First-principles data

Ni2LuMgP2 in P-3m1, trigonal; SevenNet-l3i5 (machine-learned potential); bulk modulus B 104 GPa
Ca3S2Te in P-3m1; PBEsol+D3(BJ); bulk modulus B 58 GPa
TiIr2Ga in P4/mmm; DFT-PBEsol; bulk modulus B 247 GPa
YCaSbS in R3m, rhombohedral; PET-OMat-S (machine-learned potential); bulk modulus B 51 GPa
HfSn2SiO8 in C2/m, monoclinic; DFT-PBEsol; bulk modulus B 215 GPa
Al2RhNb in P4/mmm, tetragonal; DFT-PBEsol; bulk modulus B 177 GPa
Ga2InB2P5 in R3m, rhombohedral; PET-MAD-S 1.6 (machine-learned potential); bulk modulus B 95 GPa
Sc3In2P2N3 in C2/m, monoclinic; PET-OMAD-S (machine-learned potential); bulk modulus B 96 GPa
Ba2NiSbO6 in Fm-3m; PET-OMAD-S (machine-learned potential); bulk modulus B 143 GPa
Li2TiCrS4 in P2/m; MACE-MPA-0 (machine-learned potential); bulk modulus B 55 GPa
MgCaSrTeO6 in Cm, monoclinic; SevenNet-0+D3(BJ) (machine-learned potential); bulk modulus B 131 GPa
Sn3Se3S2Te in P1, triclinic; rVV10; bulk modulus B 34 GPa
Mg3ZnSi2O8 in R-3m; DFT-PBEsol; bulk modulus B 187 GPa
Nb4Zr in C2/m, monoclinic; DFT-PBEsol; bulk modulus B 156 GPa
Ti4GaGe in P4/mmm; DFT-PBEsol; bulk modulus B 134 GPa
Sn2Cu2PdAg3 in Amm2, orthorhombic; SevenNet-0 (machine-learned potential); bulk modulus B 94 GPa
GaRh2CaSi in I4mm, tetragonal; DFT-HSE06; bulk modulus B 109 GPa
HfVAl2 in I4/mmm; PET-MAD-S 1.6 (machine-learned potential); bulk modulus B 127 GPa
CoMo3 in Immm; SevenNet-l3i5 (machine-learned potential); bulk modulus B 241 GPa
Au2Sr in Fd-3m, cubic; SevenNet-l3i5 (machine-learned potential); bulk modulus B 65 GPa
Cu2GaBS4 in I-4; LC-ωPBE; bulk modulus B 111 GPa
BaAlIn2Ge in Imm2; DFT-PBEsol; bulk modulus B 48 GPa
Li2AgSn in F-43m; PET-OMAD-S (machine-learned potential); bulk modulus B 52 GPa
TaRh2Ga in P4/mmm; PET-MAD-S 1.6 (machine-learned potential); bulk modulus B 206 GPa